{"compound": "Sc7AlN8", "space_group": "Cmmm", "system": "neutral Sc vacancy (site 2 of 3), 32-atom cell, from the pure elements", "method": "MACE-MPA-0 (machine-learned potential)", "formation energy [eV]": 8.2}
{"compound": "ordered WS0.5Se1.5", "space_group": "P3m1", "system": "neutral V_S defect, 24-atom simulation cell, with respect to the elemental phases", "method": "r²SCAN+rVV10", "formation energy [eV]": 3.9}
{"compound": "YScInN3", "space_group": "I4mm", "system": "neutral N vacancy (next to 1 In, 4 Sc and 1 Y), 30-atom cell, from the pure elements", "method": "r²SCAN+rVV10", "formation energy [eV]": 3.2}
{"compound": "AuCu3-type YPt3", "system": "neutral Pt_Y defect, platinum-rich, 32 atoms/cell", "method": "PET-OMat-S (machine-learned potential)", "formation energy [eV]": 0.6}
{"compound": "TaNbMoP3", "space_group": "P3m1", "system": "neutral O interstitial, under +1% of biaxial strain in the (0001) plane, 24-atom cell, from the pure elements", "method": "DFT (PBEsol)", "formation energy [eV]": 0.8}
{"compound": "ordered Si0.5Ge0.5", "space_group": "P-3m1", "system": "neutral Ge_Si defect (next to 4 Si), biaxially strained by -1.2% in the (0001) plane, supercell of 32 atoms, silicon-rich", "method": "MACE-MPA-0 (machine-learned potential)", "formation energy [eV]": 0.0}
{"compound": "Li6ZnCl8", "space_group": "Fm-3m", "system": "neutral Cl interstitial, 30-atom cell, from the pure elements", "method": "DFT (PBEsol)", "formation energy [eV]": 2.2}
{"compound": "ilmenite LiNbO3", "system": "neutral V_Nb defect, 40-atom simulation cell, with respect to the elemental phases", "method": "PET-OMat-S (machine-learned potential)", "formation energy [eV]": 15.2}
{"compound": "chalcopyrite CuGaSe2", "system": "neutral Cu_i defect, 32-atom simulation cell, with respect to the elemental phases", "method": "MACE-MPA-0 (machine-learned potential)", "formation energy [eV]": 1.2}
{"compound": "rhombohedral Al4C3", "space_group": "R-3m", "system": "neutral Al interstitial, under +1.5% of biaxial strain in the (0001) plane, 49-atom cell, Al-rich", "method": "MACE-MPA-0 (machine-learned potential)", "formation energy [eV]": 1.7}
{"compound": "MgCdZn2O4", "space_group": "Pm", "system": "neutral Cd vacancy, 32-atom cell, from the pure elements", "method": "DFT-LDA", "remark": "doubtful: it includes the strain energy of another functional's geometry", "formation energy [eV]": 5.0}
{"compound": "Ru", "space_group": "Fm-3m", "system": "neutral C interstitial, 27-atom cell, from the pure elements", "method": "SevenNet-l3i5 (machine-learned potential)", "formation energy [eV]": 1.0}
{"compound": "MoSi3C4", "space_group": "Cm", "system": "neutral C_Si defect (site 5 of 6), 32-atom simulation cell, with respect to the elemental phases", "method": "PW91", "remark": "doubtful: it includes the strain energy of another functional's geometry", "formation energy [eV]": 4.2}
{"compound": "Nb2CN", "space_group": "P3m1", "system": "neutral H interstitial, 36-atom cell, from the pure elements", "method": "PET-OMAD-S (machine-learned potential)", "formation energy [eV]": -0.2}
{"compound": "Ni", "system": "neutral V_Ni defect, 27-atom simulation cell, with respect to the elemental phases", "method": "PET-OMat-S (machine-learned potential)", "formation energy [eV]": 1.6, "measured": "Ni (Fm-3m): vacancy formation energy = 1.6 eV (monovacancy formation enthalpy, quenching)"}
{"compound": "IrPtPd2Si4", "space_group": "Pm", "system": "neutral V_Pd defect (next to 2 Pd, 2 Pt and 6 Si), 32-atom simulation cell, with respect to the elemental phases", "method": "r²SCAN+rVV10", "remark": "doubtful: it includes the strain energy of another functional's geometry", "formation energy [eV]": 2.2}